According to ωB97M-V/SMD//B3LYP-D4, NH2OH + Si(GeH3)4 → Si(GeH3)3(ONH2) + GeH4 (in water) (solutes in molecular (undissociated) form, 1 M in pure water, implicit solvation only) (remark: checked against only a few measurements) has a ΔG at 25 °C of -33.6 kJ mol⁻¹ and an E_el(products) − E_el(reactants) of -24.6 kJ mol⁻¹.
At the r2SCAN level, an O atom (bonded to 3 In and 1 Ga; 3.65 Å from the defect) at an O vacancy (charge +2; the missing O was bonded to 4 In; nearest metals In at 2.3 Å, In at 2.4 Å, In at 2.5 Å, In at 2.8 Å and In at 3.0 Å) in amorphous In-Ga oxide (In:Ga = 2:1) (remark: not checked against measurements; a learned potential made the glass; without the cell's charged background, about 0.2 eV higher per unit of positive charge; with the core hole its sign may differ) shows an O 1s binding energy shift in the initial-state approximation, relative to the O mean in the pristine film of 0.09 eV and an O 1s binding energy shift without final-state effects, relative to the same atom in the absence of the defect of -0.03 eV.
According to ωB97M-V/SMD//B3LYP-D4, aqueous Si-N acid hydrolysis of SiF3-NHSiH3 (SiN cluster model) with H3O⁺ (no explicit water beyond the model, etchant concentration 1 mol·L⁻¹, associative mechanism) (remark: this method missed its lab check; with so few waters the barrier may be far off; ωB97M-V's Si-N barriers are far below those from measured etch rates) has an overall free-energy barrier ΔG‡ (25 °C, largest climb from the reactants or any earlier minimum) of 90.8 kJ mol⁻¹, a log10 of the reaction rate per bond in 1/s from the Eyring equation at 25 °C with 1 M etchant of -3.1 and a log k_2 (Eyring, per bond, k_2 in M⁻¹ s⁻¹, 25 °C, infinite dilution) of -0.7.
At the rev-vdW-DF2//r²SCAN+rVV10 level, the etch step (*Si)SiF3 + Br(g) → *Si• + SiBrF3(g) (Br• breaking the last Si-Si back bond; once the site has reacted with 2 F2) on Si(111), with one F on each top Si atom (1.15 nm² cell) (remark: r2SCAN+rVV10 missed its lab check on barriers; an adsorbed atom starts beneath the surface; semilocal DFT tends to lower or remove radicals' barriers; without the halogen atom's spin-orbit coupling) shows an E_TS − E_separated reactants of 0.05 eV.
At the G0W0@ωB97X-D3(BJ)//ωB97X-D3(BJ) level, gaseous SnF4(py) (name: tetrafluoro(pyridine)tin) (remark: not checked against measurements) shows an ionization energy of occupied level 8, counted from the highest, degenerate levels grouped of 14.7 eV, an ionization energy of occupied level 9, counted from the highest, degenerate levels grouped of 14.8 eV, an ionization energy of occupied level 10, counted from the highest, degenerate levels grouped of 15.6 eV, an ionization energy of occupied level 11, counted from the highest, degenerate levels grouped of 15.7 eV, an ionization energy of occupied level 12, counted from the highest, degenerate levels grouped of 16.1 eV and an ionization energy of occupied level 13, counted from the highest, degenerate levels grouped of 16.4 eV.
At the r²SCAN on HSE06 geometries level, Al on Ti's site next to Mg on Ti's site in rutile TiO2 in P42/mnm (charge 0, spin 1/2, about C1 symmetry, nucleus: Mg with 6 O at 1.99 to 2.29 Å, part of the defect, 2.98 Å from the atom with the most spin) (remark: a lower, rearranged state exists) shows an e²qQ/h for ²⁵Mg of 8.27 MHz and a Voronoi atomic spin population ρ of 0.006 electrons.
At the r2SCAN level, Cu interstitial at the perfect screw dislocation in CdTe in F-43m, no. 216 (Burgers vector 1/2⟨110⟩, line along ⟨110⟩, core structure: shuffle set, in the middle of a six-membered ring, one defect per 18.5 Å of line) shows a shortest interatomic distance from Cu in the bulk crystal (charge state +1) of 2.64 angstrom and a Löwdin charge of Cu in the bulk, charge state +1 of 0.50 e.
According to rev-vdW-DF2, the reaction Sc(Me-amd)3* → Sc(CH3NC(CH3)NCH2)(Me-amd)2* + H* on Al/Sc-terminated Al3Sc(111) precovered with 6.9 CH3 per nm² (2.03 nm² cell, Me-amd: N,N'-dimethylacetamidinate) has a C-H bond length in the transition state (breaking bond) of 1.96 angstrom, a magnitude of the TS imaginary frequency with the slab atoms held fixed of 753 cm-1, a net adsorbate charge at the transition state from Bader analysis of -0.34 e and a zero-point energy correction to the forward activation energy of -0.21 eV.
At the r²SCAN+rVV10 level, the reaction O-Hf(NEt2)3* + H → O-Hf(NEt2)2* + HNEt2 (ligand's removal by a hydrogen atom; following O-H* + Hf(NEt2)4 → O-Hf(NEt2)3* + HNEt2; the grafted Hf is bonded to one O and one OH of the surface) on α-cristobalite SiO2(101) terminated by 4.9 non-geminal single silanol groups per nm² (lateral cell area of 1.63 nm²) (remark: not checked against measurements; the surface has already gained unpaired spins) shows an adsorption energy of the reactant before it reacts (negative values mean binding) of -0.56 eV.
At the LAK on r²SCAN geometries level, an O atom (bonded to 1 In and 2 Ga; 3.23 Å from the defect) at an O vacancy (charge +2; the missing O was bonded to 1 In and 2 Ga; nearest metals Ga at 2.4 Å, Ga at 2.6 Å, In at 2.6 Å, In at 3.0 Å and Ga at 3.1 Å) in In-Ga-O in the amorphous phase (In:Ga at. ratio 1:5) (remark: such values missed their lab check; a learned potential made the glass; includes a lasting rearrangement of the glass) shows a ¹⁷O quadrupolar coupling constant C_Q of 3.51 MHz.
At the RPBE on r²SCAN geometries level, Rh migration by the interstitial mechanism in Ti2N in P42/mnm (remark: not checked against measurements) shows a migration energy along [001] of 0.37 eV, a 3D migration barrier of 2.03 eV and a formation energy of the highest transition state for Rh migration, referenced to bulk Rh of 3.88 eV.
According to r²SCAN+rVV10, Pca2₁ HfO2 with 6.25% Eu on cation sites, compensated by vacancies on 1.56% of O sites (σ = 0, Hf30Eu2O63 SQS (one configuration), lowest path found for P reversal of 32 f.u., no constraint on the path) (remark: 4f levels left out) has a volume per cation site at the transition state of 33.26 Å3 and a calculated bandgap energy (at the transition state) of 3.95 eV.
At the r2SCAN level, an O atom (bonded to 1 Ga and 3 Zn; 2.96 Å from the defect) at an O vacancy (charge +2; the missing O was bonded to 1 Ga and 2 Zn; nearest metals Zn at 2.3 Å, Zn at 2.6 Å, Ga at 2.9 Å, Zn at 3.1 Å and Zn at 3.1 Å) in Ga-Zn-O in the amorphous phase (Ga:Zn at. ratio 1:2) (remark: not checked against measurements; a learned potential made the glass; without the cell's charged background, about 0.2 eV higher per unit of positive charge; with the core hole its sign may differ) shows an O 1s binding energy shift in the initial-state approximation, relative to the O mean in the pristine film of 0.30 eV and an O 1s binding energy shift without final-state effects, relative to the same atom in the absence of the defect of 0.03 eV.
According to LAK on r²SCAN geometries, a Ga atom (bonded to 4 O at 1.80 to 1.93 Å) (the higher in coupling of 2 such) in Ga-Zn-O in the amorphous phase (Ga:Zn at. ratio 2:1) (quenched structure 5, no defects) (remark: such values missed their lab check; a learned potential made the glass) has a nuclear quadrupole coupling constant C_Q of ⁷¹Ga of -12.2 MHz.
At the HSE06 level, a substitutional Pd impurity at the Si site (PdSi) in 4H-SiC in P63mc, no. 186 (4H polytype, charge -1, spin 3/2, on the hexagonal site of Si, about C3v symmetry, nucleus: C with 4 Si at 1.87 to 1.90 Å, 4.79 Å from the atom with the most spin, mean of 3 alike) shows a smallest-magnitude principal value of the ¹³C hyperfine tensor of 3.25 MHz, a principal ¹³C hyperfine coupling constant of intermediate magnitude of 3.27 MHz, a largest-magnitude principal value of the ¹³C hyperfine tensor of 5.27 MHz and a core-polarization contribution to the ¹³C isotropic hyperfine coupling constant of -0.51 MHz.
At the LAK on r²SCAN geometries level, an O atom (bonded to 1 In, 1 Ga and 1 Zn; 2.82 Å from the defect) at interstitial H (charge -1; as H on metal; nearest metals Zn at 1.7 Å, In at 1.8 Å, Ga at 2.8 Å, Ga at 2.9 Å and Ga at 3.4 Å) in amorphous In-Ga-Zn oxide (In:Ga:Zn = 1:4:1) (remark: such values missed their lab check; a learned potential made the glass; usually not the lowest form at this charge) shows a ¹⁷O quadrupolar coupling constant C_Q of 3.28 MHz.